Computed values

Formula & System & Theory & Remark & Result \\
\hline
Cl:Si$_{0.5}$Ge$_{0.5}$(100)-2×1 with one terminal Cl on each of the two atoms of every dimer & recoil ejection of GeCl from the surface, kick 50° from the outward normal at a random open azimuth to the group GeCl as a whole, which has 2 Ge-Ge and 1 Ge-Si bonds to the surface and whose Ge lies 2.05 Å below the highest atom, 1.22 nm² cell at 0 K & r2SCAN molecular dynamics & not checked against measurements; it passes close to another atom; a weaker kick sends it skimming sideways, and might free it in the end; the threshold for a recoil of one of its atoms alone could be quite different & threshold recoil energy 7.90 eV; ratio of the threshold recoil energy to the frozen-atom removal energy 1.56 \\
fluorinated α-Al$_2$O$_3$(0001) with 5.1 singly coordinated and 5.1 bridging F per nm² & recoil ejection of O from the surface, kick along the outward normal to the O atom, which has 3 O-Al bonds to the surface and lies 2.37 Å below the highest atom, 1.37 nm² cell at 0 K & r2SCAN molecular dynamics & not checked against measurements; it probably has to squeeze past another atom & threshold recoil energy 13.5 eV; ratio of the threshold recoil energy to the frozen-atom removal energy 1.34 \\
bare α-quartz SiO$_2$(0001) surface, its dangling bonds closed by Si–O–Si bridges, with HF added (4.9 per nm²) & recoil ejection of SiF2 from the surface, kick along the outward normal to the group SiF2 as a whole, which has 2 Si-O bonds to the surface and whose Si lies 1.34 Å below the highest atom, 1.44 nm² cell at 0 K & r2SCAN molecular dynamics & not checked against measurements; may be off, as the trajectory didn't conserve energy well; the threshold for a recoil of one of its atoms alone could be quite different & threshold recoil energy (at which the Si leaves as SiF2O) 17.3 eV \\
bare Ir(111) & recoil ejection of Ir from the surface, kick 25° from the outward normal at a random open azimuth to the Ir atom, which has 9 Ir-Ir bonds to the surface and is outermost, 0.76 nm² cell at 0 K & r2SCAN molecular dynamics & this method missed its lab check on differences between elements' cohesive energies & threshold recoil energy 11.9 eV; ratio of the threshold recoil energy to the frozen-atom removal energy 1.33 \\
initially bare Mo(110), then modified (added N: 3.6 per nm²) & recoil ejection of N from the surface, kick along the outward normal to the N atom, which has 3 N-Mo bonds to the surface and is outermost, 0.84 nm² cell at 0 K & r2SCAN molecular dynamics & this method missed its lab check on differences between elements' cohesive energies & threshold recoil energy 7.11 eV; ratio of the threshold recoil energy to the frozen-atom removal energy 1.03 \\
rearranged form of amorphous InGaZnO4 with OH, then modified (OH replaced by Cl: 5.2 per nm²) & recoil ejection of GaCl from the surface, kick along the outward normal to the group GaCl as a whole with ligands that it shared with its neighbours, which has 3 Ga-O and 1 Cl-In bonds to the surface and whose Ga lies 3.27 Å below the highest atom, 1.16 nm² cell at 0 K & r2SCAN molecular dynamics & not checked against measurements; a learned potential made the glass; the threshold for a recoil of one of its atoms alone could be quite different & threshold recoil energy 15.1 eV; ratio of the threshold recoil energy to the frozen-atom removal energy 1.75 \\
initially bare TiN(100), with N replaced by O at 5.6 per nm² & recoil ejection of Ti from the surface, kick along the outward normal to the Ti atom, which has 3 Ti-N and 2 Ti-O bonds to the surface and lies 0.27 Å below the highest atom, 0.71 nm² cell at 0 K & r2SCAN molecular dynamics & not checked against measurements; the free atom's calculated spin isn't the real one's & threshold recoil energy 7.63 eV; ratio of the threshold recoil energy to the frozen-atom removal energy 0.98 \\
initially clean Ru(0001) with 1.3 O atoms added per nm² & recoil ejection of Ru from the surface, kick along the outward normal to the Ru atom, which has 9 Ru-Ru and 1 Ru-O bonds to the surface and lies 1.09 Å below the highest atom, 0.76 nm² cell at 0 K & r2SCAN molecular dynamics & this method missed its lab check on differences between elements' cohesive energies; it probably has to squeeze past another atom & threshold recoil energy 9.01 eV; ratio of the threshold recoil energy to the frozen-atom removal energy 1.08 \\
initially bare Ge(100), with buckled dimers (p(2×2)), then modified (added Br: 12.5 per nm²) & recoil ejection of GeBr2 from the surface, kick along the outward normal to the group GeBr2 as a whole, which has 2 Ge-Ge bonds to the surface and whose Ge lies 1.57 Å below the highest atom, 1.28 nm² cell at 0 K & r2SCAN molecular dynamics & this method missed its lab check on differences between elements' cohesive energies; the threshold for a recoil of one of its atoms alone could be quite different & threshold recoil energy 3.20 eV; ratio of the threshold recoil energy to the frozen-atom removal energy 1.50 \\
amorphous HfO$_2$ initially with 6.7 OH per nm², after 0.8 per nm² of the OH were replaced with Br & recoil ejection of HfBr from the surface, kick along the outward normal to the group HfBr as a whole, which has 6 Hf-O bonds to the surface and whose Hf lies 2.37 Å below the highest atom, 1.19 nm² cell at 0 K & r2SCAN molecular dynamics & not checked against measurements; it probably comes clear as an ion, and the cost of making it neutral is counted; may be off, as the trajectory didn't conserve energy well; it passes close to another atom; a learned potential made the glass; the threshold for a recoil of one of its atoms alone could be quite different & threshold recoil energy (at which the Hf leaves as HfBr(OH)4) 15.1 eV \\
GaAs(100)-(2×2), ending in As-S pairs & recoil ejection of S from the surface, kick along the outward normal to the S atom, which has 2 S-Ga and 1 S-As bonds to the surface and lies 0.35 Å below the highest atom, 1.28 nm² cell at 0 K & r2SCAN molecular dynamics & not checked against measurements & threshold recoil energy 7.07 eV; ratio of the threshold recoil energy to the frozen-atom removal energy 1.20 \\
initially clean Cu(100) with 7.9 Cl atoms added per nm² & recoil ejection of CuCl from the surface, kick along the outward normal to the group CuCl as a whole with ligands that it shared with its neighbours, which has 8 Cu-Cu, 1 Cu-Cl and 3 Cl-Cu bonds to the surface and whose Cu lies 1.66 Å below the highest atom, 1.01 nm² cell at 0 K & r2SCAN molecular dynamics & this method missed its lab check on differences between elements' cohesive energies; it probably has to squeeze past another atom; the threshold for a recoil of one of its atoms alone could be quite different & threshold recoil energy 6.36 eV; ratio of the threshold recoil energy to the frozen-atom removal energy 1.40 \\
initially bare Al(111), then modified (added O: 21.8 per nm²) & recoil ejection of AlO from the surface, kick along the outward normal to the group AlO as a whole with ligands that it shared with its neighbours, which has 4 Al-Al, 3 Al-O and 2 O-Al bonds to the surface and whose Al lies 0.66 Å below the highest atom, 0.83 nm² cell at 0 K & r2SCAN molecular dynamics & this method missed its lab check on differences between elements' cohesive energies; the threshold for a recoil of one of its atoms alone could be quite different & threshold recoil energy 14.6 eV; ratio of the threshold recoil energy to the frozen-atom removal energy 1.08 \\
initially bare Si(100), with buckled dimers (p(2×2)), then modified (added HBr: 3.4 per nm²) & recoil ejection of SiBr from the surface, kick along the outward normal to the group SiBr as a whole, which has 3 Si-Si bonds to the surface and whose Si lies 2.07 Å below the highest atom, 1.18 nm² cell at 0 K & r2SCAN molecular dynamics & this method missed its lab check on differences between elements' cohesive energies; a weaker kick already tears the group apart; the threshold for a recoil of one of its atoms alone could be quite different & threshold recoil energy 18.5 eV; ratio of the threshold recoil energy to the frozen-atom removal energy 2.89 \\